First-principles data

Q: What does r2SCAN meta-GGA give for a Si vacancy near the interface of SiO2 on 4H-SiC(11-20) (2.3 Å into the 4H-SiC from interface 1) (remark: one site in one model; the defect moves or rebonds away from this site; the same calculation in HSE06 missed its lab check)?
A: The transition level above valence band of 4H-SiC (+2/+1) is 0.74 eV and the transition level above valence band of 4H-SiC (-1/-2) is 2.23 eV.